Computed values

Task: estimate the RPBE result for Al diffusion along the coincidence interface of Cu(111) with Ta-terminated WC-type TaN(0001) (4:3 lattice match, 30° rotation, strains of -0.6% and -0.6% in TaN) (remark: the same calculation in r2SCAN missed its lab check; an idealized interface).
Answer: E_seg relative to the most stable bulk Cu site (negative = bound) -0.19 eV

Task: estimate the r2SCAN + one-dimensional multiphonon theory with HSE06 coupling result for interstitial Tc in diamond cubic Si (Fd-3m) (net spin 1 μB at charge 0 and 2 μB at charge -1) (remark: other routes probably dominate; such values missed their lab check badly, and real capture can be far faster).
Answer: direct multiphonon electron capture cross-section at 300 K, charge state 0 8.7e-17 cm²

Task: estimate the DD-PBE0 on HSE06 geometries result for F_i-V_Si in 4H-silicon carbide (P6_3mc, no. 186) (4H polytype, charge 0, spin 3/2, on the hexagonal site of Si, about Cs symmetry, nucleus: Si with 4 C at 1.84 to 1.89 Å, 1.84 Å from the atom with the most spin, mean of 5 alike) (remark: a state with opposed spins is lower; not HSE06's ground state).
Answer: spin density integrated over the atom's Voronoi cell 0.011 electrons

Task: estimate the r2SCAN on r2SCAN+rVV10 geometries result for an N atom (bonded to 2 C, and to Si of the surface) of intact adsorbed pyridine on amorphous Si3N4 (NH2: 4.3 nm⁻², NH: 4.3 nm⁻²) (θ = 0.86 nm⁻²) (remark: one small patch, and a learned potential made the glass; the surface is metastable, as it has a lower form; less sure, as electrons probably drifted into a level that the hole pulls down).
Answer: Bader charge of N with the core hole (hole charge included) -1.23 e and number of electrons gained by the adsorbate on core-hole formation from Bader analysis, which overestimates the charge transfer 0.18

Task: estimate the rev-vdW-DF2//r2SCAN+rVV10 result for CO adsorbed on fluorinated α-Al2O3(0001), with 15.3 bridging F per nm² (coverage 0.73 per nm², intact) (remark: not checked against measurements).
Answer: adsorbate binding energy Eb (more negative = stronger binding) -0.10 eV

Task: estimate the optB88-vdW//rev-vdW-DF2 result for the elementary step N2H4* → 2NH2* on the W(110) surface (remark: not checked against measurements).
Answer: energy change of the surface reaction, each species adsorbed on its own -2.80 eV

Q: What does r2SCAN+rVV10//rev-vdW-DF2 give for an adsorption layer of CH3 on the (10-11) facet of hexagonal MoSi2 with silicon termination (1.07 nm² of surface per periodic cell) (remark: not checked against measurements; the surface itself rearranges)?
A: The average adsorption energy per adsorbate at a coverage of 8.4 nm⁻² (negative if bound) is -2.14 eV, the average adsorption energy per adsorbate at a coverage of 9.4 nm⁻² (negative if bound) is -2.06 eV and the average adsorption energy per adsorbate at a coverage of 11.2 nm⁻² (negative if bound) is -1.84 eV.

Q: What does HSE06-D3(BJ)//r2SCAN+rVV10 give for the reaction Ge-H* + Si2H6 → Ge-SiH2(SiH3)* + H2 on Si0.5Ge0.5(100)-(2×1) slab with one H adsorbed on each atom of the surface dimers (cell footprint 1.22 nm²) (remark: r2SCAN+rVV10 missed its lab check on barriers; one random arrangement of the alloy)?
A: The reaction barrier from the adsorbed state is 1.94 eV and the ETS relative to the separated reactants is 1.39 eV.

Q: What does r2SCAN on PBEsol geometries give for vacancies created by randomly removing Ni atoms in orthorhombic Ni5Al3 (Cmmm, no. 65) (Ni-site fraction 10%, overall site fraction 6.2/100) (remark: a cell changed shape, which a film might not allow)?
A: The approximate Al share of the projected DOS at the Fermi level is 6 % and the approximate Ni share of the projected DOS at the Fermi level is 94 %.

Task: estimate the ωB97M-V//ωB97X-D3(BJ) result for gaseous B(OMe)2 (name: dimethoxoboron).
Answer: B(2s) character of the attached electron's orbital at the anion's equilibrium geometry 38 %, B(2p) character of the attached electron's orbital at the anion's equilibrium geometry 31 %, O(2p) character of the attached electron's orbital at the anion's equilibrium geometry 10 %, fraction of the relaxed anion's excess-electron orbital outside the occupied free-atom shells 14 % and r_rms of the extra electron's orbital in the relaxed anion 1.8 Å

Q: What does DFT (PBEsol) give for randomly placed O atoms on N sites in HfN (Fm-3m) (12.0 per 100 lattice sites, or 24% of the N sites)?
A: The rms displacement u_rms of atoms from their lattice sites is 0.06 Å and the largest principal strain against the perfect crystal at equal volume (in any cell, uncertain by up to 2 points) is 0.2 %.

Q: What does LAK + Boltzmann transport with a constant mean free path give for shandite (Ni3Pb2S2) (structure optimized with r2SCAN) (remark: the same calculation in r2SCAN missed its lab check)?
A: The initial slope dρ_H/dB of the ordinary Hall resistivity for B ∥ a at 295 K (negative if electron-like) is -2.85 ×10⁻¹⁰ m³/C, the ordinary weak-field Hall coefficient at 295 K with the field along the c axis (negative for electron-like carriers) is -6.48 ×10⁻¹⁰ m³/C and the 295 K ordinary Hall coeff. (low field, avg. over directions, − for electrons, + for holes) is -4.06 ×10⁻¹⁰ m³/C.

Q: What does r2SCAN meta-GGA give for H_i-V_Ga in CuAu-I ordered In0.5Ga0.5As (P-4m2, no. 115) (chemically ordered alloy, most stable configuration at every charge state) (remark: not checked against measurements)?
A: The trap level Et − Ev (−1/−2) is 0.20 eV, the dε(-1/-2)/dP, referenced to the VBM is -2 meV/GPa and the pressure coefficient of the depth of the (-1/-2) charge transition level below the conduction band edge is 98 meV/GPa.

Q: What does HSE06 (partly with r2SCAN force constants) + T-matrix and Boltzmann transport give for a H_Ge center in Ge (germanium) (1E20 defects/cm3 of charge -3, H shifted off its lattice site (interstitial-like, adjacent vacancy), phonon scattering by carriers not included) (remark: the same calculation in r2SCAN missed its lab check on dopants that give free carriers; rough, as its electronic state depends on the k-points; rough, as an atom is too loosely held to be harmonic)?
A: The κ_lat at 300 K with boundary scattering (L = 20 nm) is 5.62 W/(m K), the κ_lat at 300 K with boundary scattering (L = 100 nm) is 9.14 W/(m K) and the κ_lat at 300 K with boundary scattering (L = 1000 nm) is 13.6 W/(m K).

Task: estimate the HSE06 hybrid DFT result for wurtzite AlN with Mg on 4.17% of the cation sites and Zr on 4.17% of the cation sites (stress-free, one quasi-random Al44Mg2Zr2N48 cell) (remark: the same calculation in r2SCAN+rVV10 missed its lab check).
Answer: kt2 (electromechanical coupling) 9.3 %

Task: estimate the r2SCAN+rVV10 result for perovskite SrTiO3 with 1 Hf for Ti in 4 formula units ((001) film at 0% biaxial strain, space group P1) (remark: not checked against measurements; for one orientation of the dopants).
Answer: ΔE_strain relative to the unstrained structure 2.4 meV per formula unit and mean of the two in-plane principal stresses (tension taken as positive) 1.1 GPa